Computed values

A gain peak (mostly the antisymmetric C-H stretch of CH3 bonded to N) in the infrared difference spectrum (after less before, reacting groups only, field normal to the surface, 20 cm-1 line width) of the step SiMe3(NMe2) → SiMe3* + NMe2* on pristine β-Ga₂O₃(010) (supercell cross-section 1.4 nm²) was studied in r2SCAN+rVV10 (remark: such values missed their lab check in r2SCAN+rVV10; the product may have lower forms), where its harmonic vibrational frequency equals 3137 cm-1.
Substitutional Sc on the C site in CN₄Si₂ [No. 41] was studied in r2SCAN with HSE06 band edges (remark: less sure for a partly filled d or f shell; the host's gap may be too narrow; this method missed its lab check), where its ε(0/-) − E_v equals 2.91 eV and its E_c − ε(0/-) equals 2.87 eV.
One impact of a neutral 25 eV Ar atom on bare α-quartz SiO₂(0001) with a siloxane-bridged termination (incident along the normal, aimed at a point 0.1 Å from the highest Si atom, on a line that passes 1.57 Å from O at the top and 1.51 Å from O 0.1 Å below the top, slab at 0 K, at the moment of the greatest force on the projectile) was studied in r2SCAN molecular dynamics (remark: one trajectory, not a mean), where its force on the bombarding species equals 43.8 eV/Å, its distance between the projectile and the nearest Si atom equals 1.55 Å, its projectile depth d below the host's uppermost atom (d < 0 above it) equals -0.83 Å and its kinetic energy of the projectile equals 5.15 eV.
Experiment gives GaP (F-43m) a defect level above the valence band of 0.5 eV (for Cu, acceptor, neutral to singly ionized (0/-), substitutional Ga site). Experiment gives GaP (zincblende, F-43m) a defect level above the valence band of 0.39 eV (for Cu, deep acceptor). Within HISS, substitutional Cu on the Ga site in gallium phosphide GaP (net spin moment: 2 μB for charge 0, 1 μB for charge -1) (remark: this method missed its lab check) is found to have an ε(0/-) − E_v of 0.38 eV and an E_c − ε(0/-) of 2.16 eV.
An ordered alloy with Si substituting for 1 of 8 N atoms in titanium nitride TiN [No. 225] (neutral Ti8N7Si cell of symmetry Fm-3m, in tension along [100], other stresses relaxed) was studied in RPBE, where its true tensile stress σ at ε = 15% equals 24.5 GPa, its true tensile stress σ at ε = 17.5% equals 24.1 GPa and its true tensile stress σ at ε = 20% equals 22.4 GPa.
Within r2SCAN, antipolar orthorhombic (Pbca) Hf0.5Zr0.5O2 with Ga on 12.5% of the cation sites and compensating vacancies on 3.12% of the O sites (clamped to the polar phase's (001) plane at -2% biaxial strain, in its own lowest orientation, one quasi-random Hf14Zr14Ga4O62 cell) (remark: not checked against measurements) is found to have an energy relative to the polar orthorhombic Pca2_1 film of 4.9 meV per formula unit.
Substitutional Gd on the Zn site in zinc indium gallium oxide ZnInGaO₄ [No. 160] (orientationally averaged, ordered configuration, 1×10²⁰ cm⁻³ defects in the +1 charge state, without scattering by free carriers) was studied in PBEsol (partly with r2SCAN force constants) + T-matrix and Boltzmann transport (remark: the same calculation in r2SCAN missed its lab check on dopants that give free carriers; the defect's scattering is probably a little low; the real, disordered material conducts heat much less well), where its κ_lat at 300 K with boundary scattering (L = 20 nm) equals 4.63 W/mK, its κ_lat at 300 K with boundary scattering (L = 100 nm) equals 7.17 W/mK and its κ_lat at 300 K with boundary scattering (L = 1000 nm) equals 10.8 W/mK.
Within rev-vdW-DF2, the band of the C-H stretch of CH3 bonded to N (the lower in wavenumber of 2 such; one mode per cell) at the reacting site after the step SiMe3(NMe2) → SiMe3* + NMe2* on Mo(110) covered by half a monolayer of O in 3-fold hollow sites with (2×1) periodicity (supercell cross-section 1.1 nm²) (remark: not checked against measurements; the product may have lower forms) is found to have a surface-normal component of the infrared intensity per cell of 4.0 km/mol.
Within transition-state theory on RPBE with r2SCAN+rVV10's prefactor, a single Nb atom adsorbed at an A-type, square-microfaceted step of Al(111) (remark: the same calculation in r2SCAN+rVV10 missed its lab check on barriers; the adatom is metastable, as it's lower once it enters or rearranges the surface; functionals disagree on its spin) is found to have a hopping rate per path for step descent at 25 °C of 2.5e-09 s⁻¹, a hopping rate per path for step descent at 100 °C of 5.3e-05 s⁻¹, a hopping rate per path for step descent at 250 °C of 4.5 s⁻¹ and a hopping rate per path for step descent at 400 °C of 2400 s⁻¹.
Within rev-vdW-DF2, the surface dissociation step C₂H₆(ad) → 2 CH₃(ad) on RuAl(110), Al/Ru termination (remark: this method missed its lab check; only an estimate, as no saddle converged) is found to have a transition-state energy relative to the adsorbed reactant of 2.21 eV and an E_TS relative to the gas-phase reactant of 1.84 eV.
vacant O site near the junction of GeO₂ with the (001) surface of Ge (site in the amorphous GeO₂ film, 0.4 Å off interface 1, CN = 2 (Ge)) was studied in r2SCAN (remark: one site in one model; shallow levels aren't counted), where its q for all E_F within the Ge band gap equals 0.00 e.
Within LAK on r2SCAN geometries, an O atom (bonded to 2 Ga and 1 Zn at 1.81 to 1.98 Å) in amorphous Ga-Zn oxide (Ga:Zn = 5:1) (defect-free, quenched sample 5) (remark: such values missed their lab check; a learned potential made the glass) is found to have a C_Q (e²qQ/h) of ¹⁷O of 5.63 MHz.
An O atom (neighbours Ga at 1.89 Å (which has 3 O), Zn at 1.98 Å (4 O), In at 2.09 Å (5 O); 2.6 Å from the defect) at an O vacancy (charge 0; the missing O was bonded to 2 In and 1 Ga; nearest metals Ga at 1.6 Å, In at 1.7 Å, In at 2.2 Å, Zn at 3.8 Å and In at 3.9 Å) in In-Ga-Zn oxide (amorphous, 2:1:1 metal atomic ratio) was studied in r2SCAN with half a core hole (remark: such values missed their lab check; a learned potential made the glass), where its oxygen K-edge absorption threshold shift ΔE relative to the same atom in the absence of the defect equals -1.11 eV and its O K-edge absorption centroid shift relative to the same atom without the defect equals -0.29 eV.
CH₄(ads) → CH₃(ads) + H(ads) on Al/Cu-terminated θ-CuAl₂(101) was studied in rev-vdW-DF2, where its length of the breaking C-H bond in the transition state equals 1.61 Å, its absolute value of the transition-state imaginary frequency, frozen slab equals 1061 cm-1, its net Bader charge of the adsorbate at the transition state equals -0.54 e and its ZPE correction to E_a,fwd equals -0.17 eV.
F randomly substituted for Si in zirconium silicide ZrSi₂ [No. 63] (concentration 9% on the silicon sublattice, 5.9 per 100 sites overall, frozen ions, orientationally averaged) was studied in r2SCAN + Kubo-Greenwood on PBEsol geometries (remark: many defects may have changed form on relaxing), where its ρ_0 equals 224 uOhm cm and its concentration-normalised residual resistivity of the defects equals 38 μΩ cm per % of sites.
Within r2SCAN-D4/SMD//B3LYP-D4, the aqueous cleavage of the Ge-Ge bond of Ge(OGeH3)2(GeH3)-GeH3 (a cluster model of germanium under its native oxide) by HF (explicit solvation by 3 further H2O, 1 mol dm⁻³ etchant, by an associative mechanism) (remark: this method missed its lab check; the change with temperature is unreliable; rough, as its top isn't a saddle; ωB97M-V's barriers for Ge and SiGe are far above those from measured etch rates) is found to have a log10 of the per-bond transition state theory rate in s⁻¹ at 80 °C in 1 M etchant of -6.7.
Within RPBE ΔSCF on r2SCAN+rVV10 geometries, a C atom (in CO; bonded to O, and to 3 Pt of the surface) of the adsorbed product of the step Ni(CO)4 → Ni(CO)3* + CO* on bare Pt(111) (coverage 0.94 per nm²) (remark: not checked against measurements; the program warned about the relaxation's electronic state; the product may have lower forms) is found to have a C 1s BE shift (adsorbate-free surface WF added, ref. C bound to O and Ni in Ni(CO)₄ gas) of -2.43 eV.
The band of the C-O stretch of CO bonded to Mo (the 2nd highest in wavenumber of 3 such; one mode per cell) at the reacting site after the step Mo(CO)6 → Mo(CO)5* + CO* on bare W(110) (1.1 nm² cell) was studied in rev-vdW-DF2 (remark: such values missed their lab check in r2SCAN+rVV10; the product may have lower forms), where its harmonic vibrational frequency equals 2006 cm-1.
Substitutional W on the Ga site in gallium antimonide GaSb (q = +1, 2 unpaired spins, without phonon-carrier scattering) was studied in PBEsol (partly with r2SCAN force constants) + T-matrix and Boltzmann transport (remark: the same calculation in r2SCAN missed its lab check on dopants that give free carriers; the defect's scattering is probably a little low; leaves out scattering by the defect's spin or reorientation; the host's gap nearly or wholly closes in this functional), where its 300 K lattice thermal conductivity at a defect density of 1E17 cm-3 equals 29.9 W/mK, its lattice thermal conductivity (LTC) with 1 × 10^18 defects/cm^3 at T = 300 K equals 29.2 W/mK, its phonon thermal conductivity at 300 K and a defect density of 1 × 10¹⁹ cm⁻³ equals 24.7 W/mK, its 300 K lattice thermal conductivity at a defect density of 1E20 cm-3 equals 14.3 W/mK and its phonon thermal conductivity at 300 K and a defect density of 1 × 10²¹ cm⁻³ equals 5.92 W/mK.
Substitutional La on the Al site paired with substitutional La on the Al site in alpha-Al₂O₃ [No. 167] (charge +1, spin 1/2, about C1 symmetry, nucleus: La with 10 O at 2.11 to 3.05 Å, part of the defect, 2.64 Å from the atom with the most spin) was studied in r2SCAN on HSE06 geometries (remark: the isotropic part lacks core polarization), where its isotropic hyperfine constant a_iso of ¹³⁹La equals -18.1 MHz and its axial component T of the ¹³⁹La A-tensor (A∥ = a_iso + 2T) equals 7.79 MHz.
Within r2SCAN-D4//ωB97X-D3(BJ), the gas-phase ion-pair formation e⁻ + SeCl(SMe) → SeCl⁻ + SMe⁺ (rearranged) + e⁻ (remark: not checked against measurements) is found to have an E_th (thermochemical, 0 K) of 8.11 eV.
Within harmonic transition-state theory on optB88-vdW//rev-vdW-DF2, the reaction Al(Me-amd)I* → AlI* + Me-amd* on Al-terminated NiAl(100) (Me-amd: N,N'-dimethylacetamidinate) (remark: the same calculation in rev-vdW-DF2 missed its lab check on barriers) is found to have a log10 k_f(200 °C) in s⁻¹ of 6.2, a log10 k_f(300 °C) in s⁻¹ of 7.6 and a log10 k_f(400 °C) in s⁻¹ of 8.5.
Within LAK on r2SCAN geometries, an O atom (bonded to 1 Ga and 3 Zn at 1.93 to 2.06 Å) in amorphous Ga-Zn-O with Ga:Zn = 1:2 (defect-free quenched configuration #4) (remark: such values missed their lab check; a learned potential made the glass) is found to have a C_Q (e²qQ/h) of ¹⁷O of -1.90 MHz.
Within r2SCAN, decohesion between adjacent (100) planes in GeO₂ [No. 136] (tetragonal rutile structure, split between adjacent oxygen planes spaced 0.50 Å apart) is found to have an unrelaxed separation energy at an opening displacement of 0.15 Å of 0.167 J m-2, an unrelaxed separation energy at an opening displacement of 0.3 Å of 0.544 J m-2, an unrelaxed separation energy at an opening displacement of 0.45 Å of 0.997 J m-2, an unrelaxed separation energy at an opening displacement of 0.6 Å of 1.450 J m-2, an unrelaxed separation energy at an opening displacement of 0.8 Å of 1.979 J m-2 and an unrelaxed separation energy at an opening displacement of 1.05 Å of 2.487 J m-2.
The reaction Si-O + H2 → Si-H + H-O of one molecule with one Si-O bond in vitreous Si₄O₅N₂ (single typical site: bond length 1.65 Å, Si under attack with 2 O and 2 N neighbors, departing O with 2 Si neighbors and a bond angle of 139°) was studied in transition-state theory on r2SCAN+rVV10 (remark: not checked against measurements; a learned potential made the glass; the highest of 2 saddles; no tunnelling or back reaction), where its log10 of the frequency factor in s⁻¹ at 25 °C, zero-point term included equals 12.1, its lg k at 400 °C (rate constant k in s⁻¹, reactant molecule already beside the bond) equals -6.9, its log10 of the reaction rate per bond in s⁻¹ at 400 °C, in equilibrium with the gas at 1 bar equals -14.0, its log10 of the frequency factor in s⁻¹ at 400 °C, zero-point term included equals 12.1, its lg k at 900 °C (rate constant k in s⁻¹, reactant molecule already beside the bond) equals 1.0 and its log10 of the reaction rate per bond in s⁻¹ at 900 °C, in equilibrium with the gas at 1 bar equals -5.3.
In diffusion along the (11-22)[1-100] symmetric tilt grain boundary in hcp Ru was studied in PBEsol (remark: the same calculation in r2SCAN missed its lab check), where its E(substitutional In) − E(most stable In state there) equals 0.00 eV and its E(In_Ru + V_Ru pair) − E(most stable In state there) equals 1.91 eV.
An N atom (bonded to 1 N at 1.65 Å, 2 Si at 1.75 to 1.86 Å and 1 Ga at 2.10 Å; 3.4 Å from the defect's centre; 1.3 Å into the amorphous Si3N4 from the interface at the metal face (0001) of Al0.25Ga0.75N) at an N dangling bond (backed by two Si and one Al) with Se in place of the N (charge +2; 1.4 Å into the amorphous Si3N4 from the interface at the metal face (0001) of Al0.25Ga0.75N) in a stack of Si3N4 on the polar faces of Al0.25Ga0.75N was studied in PBEsol ΔSCF on HSE06 geometries (remark: atoms' shifts narrowly missed their lab check; one small model of the interface; includes a wider rearrangement of the stack; its carriers may lie in a trap of the stack's own; a bond of the stack has broken; a final state kept from drawing electrons into an empty level; includes this model's interface dipole), where its N 1s CLS vs. the mean BE in the defect-free Al₀.₂₅Ga₀.₇₅N interior equals 2.42 eV, its initial-state contribution to the N 1s core-level shift relative to the mean line position inside defect-free Al₀.₂₅Ga₀.₇₅N equals 2.39 eV and its core-hole screening term in the nitrogen 1s photoemission shift from the mean line inside the Al₀.₂₅Ga₀.₇₅N before the defect is introduced equals 0.03 eV.
Within r2SCAN+rVV10//rev-vdW-DF2, SiH₂I₂ adsorbate on delta-Ni₂Si(100) indexed with b < a < c, Ni termination, precovered with Si at 13.4 nm⁻² (cell cross-section 1.05 nm^2) (remark: the same calculation in rev-vdW-DF2 missed its lab check on clean surfaces; an adsorbate has partly split; an adsorbed state may be short-lived; it may split as it lands; it binds differently on the clean surface) is found to have a change in adsorption energy relative to the clean surface (positive = weaker binding) of 2.22 eV.
Within r2SCAN, an In dangling bond with two As and one O back bonds near the interface between HfO₂ and In-terminated InAs(001) (0.3 Å into the InAs from interface 1, the upper cation-terminated (001) face of InAs against HfO2, total charge +1, reaction: In-H → bare In + H in a nearby bond) (remark: one path at one site in one model; the bonds that change differ from those named; only H's modes are counted, with one too many at the saddle; not checked against measurements) is found to have a forward-barrier shift from zero-point motion with hydrogen of 0.005 eV, a ZPE correction to E_a,fwd with D in place of H of 0.004 eV, a ZPVE correction to the reverse reaction barrier with H of -0.017 eV, a ZPE correction to the reverse activation energy (D) of -0.012 eV, a reaction-energy shift from zero-point motion for ¹H of 0.022 eV and a zero-point energy contribution to ΔE of reaction, with deuterium of 0.016 eV.
An ordered monolayer of the carboxylic acid C19H38O2 (R-COOH → RCOO* + H*, R = octadecyl, H* on a surface anion) on bare hexagonal La2O3(0001) (2.99 molecules per nm², 2 per cell) was studied in r2SCAN+rVV10 on rev-vdW-DF2 geometries (remark: not checked against measurements; includes a rearrangement of the surface), where its average reaction energy per adsorbate (uncoated surface and gas as reference, negative = favourable) equals -3.52 eV.
Within HSE06 band edges on the r2SCAN+rVV10 line-up, a CoAl(001)/PbZr₀.₅Ti₀.₅O₃(001)/CoAl(001) capacitor (P4mm film, Co-terminated electrodes) under short-circuit boundary conditions (17 cation planes thick, ending in (Zr,Ti)O2, ordered alloy, CsCl-type CoAl strained to fit the film, abrupt single-domain model) (remark: this method missed its lab check; sensitive to spin; a band edge is near the Fermi level in r2SCAN+rVV10, so carriers may spill into the film) is found to have a φ_Bn at the interface where P points from the electrode into the film of 1.71 eV, an electron Schottky barrier height with polarization pointing toward the interface of 0.40 eV, an E_F − E_V at the interface that the polarisation points away from of 1.84 eV and a hole barrier Φ_h at the interface with positive bound polarization charge of 3.15 eV.
a free-standing (111) film of 6 cation layers cut from polar orthorhombic (Pca21) ZrO2 (polar axis c, with 1 × (OH⁻ added on the positive face and H⁺ added on the negative face), doped with 1 Ti for Zr per 46 Å² cell, dopants in the middle layers) was studied in r2SCAN+rVV10 (remark: not checked against measurements), where its energy of solution of rutile TiO₂ with formation of monoclinic ZrO₂ equals 0.437 eV per Ti.